Within r2SCAN, a Zn atom (bonded to 4 O; 3.94 Å from the defect) at interstitial H (charge -1; as a hydroxyl; nearest metals Zn at 2.4 Å, Ga at 2.5 Å, Ga at 2.7 Å, Zn at 2.9 Å and Zn at 2.9 Å) in a-InGaZnO4 (remark: not checked against measurements; a learned potential made the glass; it may ionize in a larger cell; metals trap two of the electrons, and in HSE06 such forms are almost never as stable as charge +1; without the cell's charged background, about 0.2 eV higher per unit of positive charge; with the core hole its sign may differ) is found to have a Zn 1s BE shift (initial state only) vs. mean Zn BE of the defect-free film of -0.48 eV and an initial-state Zn 1s core-level shift (CLS) from the same atom's binding energy in the pristine structure of 0.04 eV.